First-principles data

We ran rev-vdW-DF2 on the reaction SiF3N(CH3)2* → N(CH3)2* + SiF3* on Si-terminated TaSi2(10-12) (remark: not checked against measurements) and found that its reaction energy (each species adsorbed separately) is -0.70 eV.
We ran B3LYP-D4/C-PCM on the aqueous reaction in which water, with the aid of HF, breaks the Si-Br bond on post-halogen-etch silicon (modeled as the cluster Si(SiH$_{3}$)$_{3}$-Br) (explicit solvation by 3 further H2O, 1 mol dm⁻³ etchant, by an associative mechanism) (remark: this method missed its lab check; rough, as its top isn't a saddle) and found that its Gibbs energy rise at 25 °C (between the two points that set ωB97M-V's barrier) is 37.6 kJ/mol.
We ran r2SCAN ΔSCF on r2SCAN+rVV10 geometries on a surface O atom (bonded to Hf, and to Hf of the adsorbate; level with the adsorbate-free surface's top heavy atom) beside the adsorbed product of the step O-H* + O-Hf(OMe)3* → (O)2Hf(OMe)2* + MeOH (earlier: Hf(OMe)4 monomer binds at O-H and loses OMe as MeOH) on hydroxylated m-HfO$_{2}$($\bar{1}$11) with terminal and bridging OH coverages of 2.3 and 2.3 nm⁻² (coverage = 0.76/nm2) (remark: its lab check passed, but had no case like this; the product may have lower forms) and found that its core-level O 1s binding energy (from the vacuum level of the adsorbate-free surface, calibrated to one measured line) is 534.54 eV, its core-level O 1s binding-energy shift (relative to the substrate's own line) is -0.67 eV, its initial-state part of the O 1s shift (relative to the substrate's own line) is -0.78 eV and its final-state (screening) part of the O 1s shift (relative to the substrate's own line) is 0.11 eV.
When the gas-phase dissociation SnCl4(thf)⁺ (in loosely held pieces) → SnCl3(thf) + Cl⁺ (thf: tetrahydrofuran) is calculated with ωB97M-V//ωB97X-D3(BJ) (remark: not checked against measurements), the dissociation energy at 0 K is 7.00 eV.
We ran r2SCAN+rVV10 on one Zn atom on free-standing graphene with a divacancy whose 4 rim atoms are replaced by N (remark: not checked against measurements; the atom falls into the opening, which then holds it; leaving the opening costs more) and found that its barrier to pass through the sheet from where it lands is 0.00 eV.
We ran a collision-limit estimate on ωB97M(2)//PBE0-D3(BJ) on the gas-phase reaction Cu(OAc)2 → Cu(OAc) + OAc (remark: not checked against measurements) and found that its log10 of an upper bound on the high-pressure rate constant in s⁻¹ (200 °C) is -17.4, its log10 of an upper bound on the high-pressure rate constant in s⁻¹ (300 °C) is -10.8 and its log10 of an upper bound on the high-pressure rate constant in s⁻¹ (400 °C) is -6.3.
When the etch step *RuBr + *Br → RuBr2(g) (the Ru is an adatom, and takes Br from the terrace) on Ru(0001) whose terrace holds 4.0 Br atoms per nm² (in-plane supercell area: 1.01 nm2) is calculated with RPBE//r2SCAN+rVV10 (remark: not checked against measurements; a higher saddle may lie on the way; the open-shell product is less sure), the overall barrier (largest rise from any state to a later one, desorption included) is 3.64 eV.
We ran a mean-field microkinetic model on optB88-vdW//rev-vdW-DF2 (worse than guessing on published processes) on thermal ALD of TaN on N-terminated ε-TaN(10-11) from TaCl5, then NH3 (doses: 10 Pa for 2 s then 100 Pa for 10 s, with 5 s purges) (remark: this model missed its lab check; the model lacks some of a nitride's states, so a lack of growth may be false; no growth of TaN; that may be false, as this functional puts deposition too far uphill; not yet steady) and found that its net N growth per cycle (100 °C) is 0.043 atoms/nm² and its net Ta growth per cycle (100 °C) is 0.00 atoms/nm².
When an O atom (bonded to 1 Ga and 2 Zn; 3.41 Å from the defect) at interstitial H (charge +1; as a hydroxyl; nearest metals Ga at 2.5 Å, Ga at 2.7 Å, In at 2.8 Å, Ga at 3.3 Å and Ga at 3.9 Å) in reduced-density amorphous InGaZnO$_{4}$ (ρ = 4.75 g cm⁻³) is calculated with LAK on r2SCAN geometries (remark: such values missed their lab check; a learned potential made the glass; includes a lasting rearrangement of the glass), the quadrupole coupling C_Q of ¹⁷O is 4.34 MHz.
When Br atom loss from gaseous SnBr$_{2}$ to form SnBr is calculated with CCSD(T)//ωB97X-D3(BJ) (remark: not checked against measurements), the bond dissociation energy at 0 K is 3.29 eV.
When an S atom (in SH; bonded to H, and to Zr of the surface) of reacted H2S (split into SH (on Zr) and H (on O)) on pristine monoclinic ZrO$_{2}$($\bar{1}$11) (coverage = 0.75/nm2) is calculated with HSE06 ΔSCF on r2SCAN+rVV10 geometries (remark: not checked against measurements; other products may be lower), the core-level S 2p3/2 binding-energy shift (relative to S bonded to 2 H in gaseous H2S) is -3.57 eV.
We ran DD-PBE0 on a peroxide defect formed by hole self-trapping (charge state +2) in amorphous In-Ga-Zn-O (In:Ga:Zn = 2:1:2) (within a few Å of a VBM O site, initial bond lengths: O–In 2.02 and 2.08 Å, O–Zn 2.14 Å) (remark: a learned potential made the glass; not checked against measurements, and a related check on crystals missed; one site in one model; includes a lasting rearrangement of the glass) and found that its transition level below conduction band (+2/0) is 1.80 eV and its transition level above valence band (+2/0) is 1.29 eV.
We ran PBEsol on HSE06 geometries on the $\mathrm{C_{Al}}$–$\mathrm{O_{i}}$ complex in alpha-Al$_{2}$O$_{3}$ (space group R$\bar{3}$c, #167) (charge 0, spin 1/2, about C1 symmetry, nucleus: O with 4 Al at 1.82 to 2.08 Å, 2.23 Å from the atom with the most spin) (remark: this charge is never the stable one) and found that its isotropic ¹⁷O hyperfine coupling a is -20.4 MHz, its axial ¹⁷O hyperfine coupling b (A∥ = a + 2b) is -11.0 MHz, its quadrupole coupling eQVzz/h of ¹⁷O is -1.88 MHz and its net spin on the atom (in its Voronoi cell) is 0.065 electrons.
When a full inhibitor layer of pentanenitrile (bound by BuCN → C5H8N* + ½ H2) on bare Cu(111) (1.48 nm² cell, 6.1 molecules per nm²) is calculated with r2SCAN+rVV10 (remark: the full layer is unfavourable at 200 °C and 100 Pa; this layer may not form), the work function is 3.58 eV.
We ran RPBE//rev-vdW-DF2 on CH$_{3}$CO* → CH$_{3}$C* + O* on the Al-terminated RuAl(100) surface and found that its activation barrier from the adsorbed reactant is 0.89 eV.
We ran rev-vdW-DF2 on a 7-layer-thick MoSe$_{2}$ film stacked AbA-BcB-CaC-AbA-BcB-CaC-AbA (stacking written from the bottom layer up, anion sites capitalized) (remark: not checked against measurements) and found that its lattice constant (fixed at the lone layer's) is 3.294 Å, its interlayer binding energy (per interface) is 22.61 meV/Å², its electrostatic potential step (vacuum above minus below) is -330.2 mV and its out-of-plane 2D polarization (positive upward) is -2.924 pC/m.
When the aqueous YCl$_{2}$(H$_{2}$O)-OY(OH)$_{2}$(H$_{2}$O) + HCl reaction (Y–O cleavage, Y$_{2}$O$_{3}$ cluster model) (1 M pre-complexed etchant, +3 explicit H2O, new metal-ligand bond forms first) is calculated with r2SCAN-D4/SMD//B3LYP-D4 (remark: this method missed its lab check; the metal has fewer neighbors than in many solids, so may react far more easily than its film; the metal may hold too few waters; ωB97M-V's barriers on metals are below measured ones; forms with a further bridge, which can be much lower, were left out), the Gibbs energy barrier at 25 °C (largest rise from the reactants or any minimum reached first) is 62.5 kJ/mol and the log10 of the Eyring rate per bond in s⁻¹ (25 °C, 1 mol/L of preassociated etchant) is 1.9.
When gaseous GeH3Me⁺ (doublet, in loosely held pieces, cation of: methylgermane) is calculated with ωB97X-D3(BJ), the zero-point energy is 1.550 eV, the lowest harmonic wavenumber is 112 cm-1 and the highest harmonic wavenumber is 4057 cm-1.
We ran rev-vdW-DF2 on the band of the bend of OH bonded to Si (the highest in wavenumber of 3 such; one mode per cell) at the reacting site after the step Mo(CO)6 → Mo(CO)5* + CO on α-cristobalite SiO2(101) with 4.9 single silanols per nm² (1.6 nm² cell) (remark: not checked against measurements; the product may have lower forms) and found that its infrared intensity (per cell, field normal to the surface) is 22 km/mol.
We ran r2SCAN on a suspended (0001)-oriented film, 1.51 nm in thickness, of Os (space group P6$_{3}$/mmc, #194) (7 monolayers) (remark: not checked against measurements) and found that its excess energy over the bulk crystal (0 K) is 0.370 eV/atom and its excess energy per nominal surface area (0 K) is 3.19 J/m².
We ran rev-vdW-DF2 on CH2CH adsorbed on Al/Sc-terminated Al3Sc(111) and found that its net Bader charge on the adsorbate is -1.97 e, its work function change on adsorption (one adsorbate per 1.16 nm²) is -0.23 eV and its highest harmonic wavenumber of the adsorbate is 2957 cm-1.
We ran TASK on C_i near the SiO$_{2}$/4H-SiC(11$\bar{2}$0) interface (amorphous SiO$_{2}$ side of interface 1, depth 2.2 Å, bound to 1 O and 1 Si in the +2 charge state, 1 O and 2 Si in the -2 state) (remark: one site in one model; includes a wider rearrangement of the stack; the defect moves or rebonds away from this site; the same calculation in HSE06 missed its lab check) and found that its effective correlation energy U (charge +1) is 0.98 eV.
When one N atom replacing one O atom in amorphous In-Ga-Zn oxide (In:Ga:Zn atomic ratio 3:1:2) (averaged over sites) is calculated with HSE06 (remark: a learned potential made the glass; not checked against measurements, and a related check on crystals missed), the transition level above valence band (+1/-1) is 1.63 eV.
We ran HSE06 on r2SCAN geometries on an O atom (bonded to 4 Zn; 3.76 Å from the defect) at an O vacancy holding one H (charge +1; as H on metal; the missing O was bonded to 1 In, 1 Ga and 2 Zn; nearest metals Zn at 1.9 Å, In at 2.0 Å, Ga at 2.9 Å, Zn at 3.5 Å and Zn at 3.6 Å) in a-InGaZnO (In:Ga:Zn = 5:1:6) (remark: such values missed their lab check; a learned potential made the glass; includes a lasting rearrangement of the glass) and found that its quadrupole coupling C_Q of ¹⁷O is -1.99 MHz.
We ran CCSD(T)//ωB97X-D3(BJ) on Cl atom loss from gaseous ZnCl$_{2}$(C$_{2}$H$_{4}$) to form ZnCl(C$_{2}$H$_{4}$) (remark: not checked against measurements) and found that its bond dissociation energy at 0 K is 4.30 eV.
We ran PBEsol on the Σ35 (513)[11-2] symmetric tilt grain boundary in rock-salt TiN (remark: not checked against measurements) and found that its grain boundary energy is 2.640 J/m².
We ran PBE0-D3(BJ) on gaseous Ni(guan)2 (guan: N,N'-diisopropyl-2-dimethylamidoguanidinato) (remark: a ground state's spin is unsure) and found that its dipole moment is 0.00 D, its HOMO energy is -5.24 eV, its computed HOMO-LUMO gap is 5.00 eV, its zero-point energy is 1526.4 kJ/mol, its standard entropy at 298 K is 802 J/(mol K) and its harmonic wavenumber of the strongest infrared band is 1565 cm-1.
We ran HISS on an O vacancy binding two H atoms in amorphous In-Ga-O (In:Ga = 2:1) (averaged over sites, Fermi level at E$_{C}$, chemical potentials from ½O$_{2}$ and ½H$_{2}$) (remark: a learned potential made the glass; not checked against measurements) and found that its formation energy (charge +2) is 3.24 eV and its formation energy (charge 0) is 4.21 eV.
When the gas-phase ion-pair formation e⁻ + W(iPr)Cl5 → W(iPr)Cl4⁺ + Cl⁻ + e⁻ is calculated with ωB97M-V//ωB97X-D3(BJ) (remark: not checked against measurements; a ground state's spin is unsure), the thermochemical threshold energy at 0 K is 6.33 eV.
When gaseous InMe2(OiPr) (name: isopropoxodimethylindium) is calculated with ωB97X-D3(BJ), the In-C distance (center to ligand) is 2.135 Å, the In-O distance is 2.003 Å, the C-In-C angle is 137 degrees, the smallest C-In-O angle is 110 degrees and the largest C-In-O angle is 114 degrees.
We ran r2SCAN on a Zn atom (bonded to 4 O; 3.88 Å from the defect) at interstitial H (charge -1; as H on metal; nearest metals Zn at 1.7 Å, In at 1.8 Å, Zn at 2.5 Å, In at 2.8 Å and Zn at 3.3 Å) in amorphous In-Zn-O with In:Zn = 1:1 (remark: not checked against measurements; a learned potential made the glass; usually not the lowest form at this charge; without the cell's charged background, about 0.2 eV higher per unit of positive charge; with the core hole its sign may differ) and found that its initial-state Zn 1s binding-energy shift (relative to its element's mean in the defect-free film) is 0.20 eV and its initial-state Zn 1s binding-energy shift (relative to the same atom without the defect) is 0.00 eV.
When an isolated Mo adatom on 2 ML of pseudomorphic Ir on Rh(111) is calculated with transition-state theory on RPBE with PBEsol's prefactor (remark: not checked against measurements; the added element's arrangement is assumed), the rate per path of hopping in the easiest direction (25 °C) is 2200 s⁻¹, the rate per path of hopping in the easiest direction (100 °C) is 150000 s⁻¹, the rate per path of hopping in the easiest direction (250 °C) is 2e+07 s⁻¹ and the rate per path of hopping in the easiest direction (400 °C) is 3e+08 s⁻¹.